Simulation summary

Within r²SCAN, Cu3POSe3 (space group Cm, no. 8) is found to have a longitudinal e_max of 0.90 C m⁻², a highest longitudinal piezoelectric charge constant d of 11.1 pC/N, a maximum shear piezoelectric charge constant of 12.8 pC/N, a magnitude of the hydrostatic piezoelectric coefficient dh of 8.2 pC/N, a piezoelectric voltage constant g33 maximized over crystal orientation of 111 mV m/N and a maximum thickness-mode electromechanical coupling coefficient k_t² of 8.2 %. zinc-blende BP (space group F-43m) was studied in r²SCAN, where its longitudinal e_max equals 0.15 C m⁻², its highest longitudinal piezoelectric charge constant d equals 0.4 pC/N, its maximum shear piezoelectric charge constant equals 0.7 pC/N, its magnitude of the hydrostatic piezoelectric coefficient dh equals 0.0 pC/N, its piezoelectric voltage constant g33 maximized over crystal orientation equals 4.9 mV m/N and its maximum thickness-mode electromechanical coupling coefficient k_t² equals 0.1 %. Within r²SCAN+rVV10 and r²SCAN, Mg3CdTe4 (space group P-43m) is found to have a longitudinal e_max of 0.16 C m⁻², a highest longitudinal piezoelectric charge constant d of 4.2 pC/N, a maximum shear piezoelectric charge constant of 7.2 pC/N, a magnitude of the hydrostatic piezoelectric coefficient dh of 0.0 pC/N, a piezoelectric voltage constant g33 maximized over crystal orientation of 58.6 mV m/N and a maximum thickness-mode electromechanical coupling coefficient k_t² of 0.5 %. Within r²SCAN+rVV10 and r²SCAN, ordered In0.75Al0.25Sb (space group I-42m, no. 121) is found to have a longitudinal e_max of 0.12 C m⁻², a highest longitudinal piezoelectric charge constant d of 1.8 pC/N, a maximum shear piezoelectric charge constant of 3.3 pC/N, a magnitude of the hydrostatic piezoelectric coefficient dh of 0.0 pC/N, a piezoelectric voltage constant g33 maximized over crystal orientation of 13.3 mV m/N and a maximum thickness-mode electromechanical coupling coefficient k_t² of 0.1 %. Within r²SCAN+rVV10 and r²SCAN, SnCdAg2S4 (space group Pc, no. 7) is found to have a longitudinal e_max of 0.47 C m⁻², a highest longitudinal piezoelectric charge constant d of 12.2 pC/N, a maximum shear piezoelectric charge constant of 20.7 pC/N, a magnitude of the hydrostatic piezoelectric coefficient dh of 1.3 pC/N, a piezoelectric voltage constant g33 maximized over crystal orientation of 131 mV m/N and a maximum thickness-mode electromechanical coupling coefficient k_t² of 2.8 %. Within r²SCAN, Cd2OS (space group I-42d) is found to have a longitudinal e_max of 0.66 C m⁻², a highest longitudinal piezoelectric charge constant d of 12.5 pC/N, a maximum shear piezoelectric charge constant of 25.2 pC/N, a magnitude of the hydrostatic piezoelectric coefficient dh of 0.0 pC/N, a piezoelectric voltage constant g33 maximized over crystal orientation of 115 mV m/N and a maximum thickness-mode electromechanical coupling coefficient k_t² of 3.7 %. Within r²SCAN+rVV10 and r²SCAN, Sr2GeSe2S2 (space group Ama2, no. 40) is found to have a longitudinal e_max of 0.51 C m⁻², a highest longitudinal piezoelectric charge constant d of 10.4 pC/N, a maximum shear piezoelectric charge constant of 21.5 pC/N, a magnitude of the hydrostatic piezoelectric coefficient dh of 3.4 pC/N, a piezoelectric voltage constant g33 maximized over crystal orientation of 98.2 mV m/N and a maximum thickness-mode electromechanical coupling coefficient k_t² of 3.5 %. Al10Ge2O19 (space group Cmc2_1, no. 36) was studied in r²SCAN, where its longitudinal e_max equals 0.19 C m⁻², its highest longitudinal piezoelectric charge constant d equals 1.2 pC/N, its maximum shear piezoelectric charge constant equals 2.2 pC/N, its magnitude of the hydrostatic piezoelectric coefficient dh equals 1.0 pC/N, its piezoelectric voltage constant g33 maximized over crystal orientation equals 18.3 mV m/N and its maximum thickness-mode electromechanical coupling coefficient k_t² equals 0.2 %. CaH4C4O6 (space group C222_1, no. 20) was studied in r²SCAN, where its longitudinal e_max equals 0.01 C m⁻², its highest longitudinal piezoelectric charge constant d equals 0.7 pC/N, its maximum shear piezoelectric charge constant equals 10.1 pC/N, its magnitude of the hydrostatic piezoelectric coefficient dh equals 0.0 pC/N, its piezoelectric voltage constant g33 maximized over crystal orientation equals 15.2 mV m/N and its maximum thickness-mode electromechanical coupling coefficient k_t² equals 0.0 %. InBiSe3 (space group R3m, no. 160) was studied in r²SCAN+rVV10 and r²SCAN, where its longitudinal e_max equals 2.29 C m⁻², its highest longitudinal piezoelectric charge constant d equals 76.3 pC/N, its maximum shear piezoelectric charge constant equals 147 pC/N, its magnitude of the hydrostatic piezoelectric coefficient dh equals 10.4 pC/N, its piezoelectric voltage constant g33 maximized over crystal orientation equals 133 mV m/N and its maximum thickness-mode electromechanical coupling coefficient k_t² equals 17.2 %. SiSe (space group Cmc2_1, no. 36) was studied in r²SCAN+rVV10 and r²SCAN, where its longitudinal e_max equals 0.50 C m⁻², its highest longitudinal piezoelectric charge constant d equals 4.4 pC/N, its maximum shear piezoelectric charge constant equals 8.1 pC/N, its magnitude of the hydrostatic piezoelectric coefficient dh equals 10.5 pC/N, its piezoelectric voltage constant g33 maximized over crystal orientation equals 32.4 mV m/N and its maximum thickness-mode electromechanical coupling coefficient k_t² equals 1.8 %. V3Ca2O8 (space group P6_3, no. 173) was studied in r²SCAN+U and HSE06, where its longitudinal e_max equals 0.52 C m⁻², its highest longitudinal piezoelectric charge constant d equals 9.6 pC/N, its maximum shear piezoelectric charge constant equals 76.0 pC/N, its magnitude of the hydrostatic piezoelectric coefficient dh equals 2.6 pC/N, its piezoelectric voltage constant g33 maximized over crystal orientation equals 28.1 mV m/N and its maximum thickness-mode electromechanical coupling coefficient k_t² equals 0.7 %. K3Ta3O12B2 (space group P-62m, no. 189) was studied in r²SCAN, where its longitudinal e_max equals 0.36 C m⁻², its highest longitudinal piezoelectric charge constant d equals 1.7 pC/N, its maximum shear piezoelectric charge constant equals 3.5 pC/N, its magnitude of the hydrostatic piezoelectric coefficient dh equals 0.0 pC/N, its piezoelectric voltage constant g33 maximized over crystal orientation equals 9.6 mV m/N and its maximum thickness-mode electromechanical coupling coefficient k_t² equals 0.2 %. Within r²SCAN, MgZnS2 (space group Pmn21) is found to have a longitudinal e_max of 0.43 C m⁻², a highest longitudinal piezoelectric charge constant d of 6.2 pC/N, a maximum shear piezoelectric charge constant of 9.1 pC/N, a magnitude of the hydrostatic piezoelectric coefficient dh of 0.2 pC/N, a piezoelectric voltage constant g33 maximized over crystal orientation of 85.7 mV m/N and a maximum thickness-mode electromechanical coupling coefficient k_t² of 2.3 %. Within r²SCAN+rVV10 and r²SCAN, Hg3Cs2I8 (space group Cm, no. 8) is found to have a longitudinal e_max of 0.28 C m⁻², a maximum shear piezoelectric charge constant of 19.1 pC/N, a maximum effective transverse piezoelectric coefficient e31,f of 0.18 C m⁻² and a largest energy harvesting figure of merit e31,f²/ε of 0.38 GPa. Within r²SCAN+U and HSE06, LiYMo3O8 (space group P3m1) is found to have a longitudinal e_max of 0.23 C m⁻², a highest longitudinal piezoelectric charge constant d of 2.8 pC/N, a maximum shear piezoelectric charge constant of 5.9 pC/N, a magnitude of the hydrostatic piezoelectric coefficient dh of 0.9 pC/N, a piezoelectric voltage constant g33 maximized over crystal orientation of 17.1 mV m/N and a maximum thickness-mode electromechanical coupling coefficient k_t² of 0.3 %.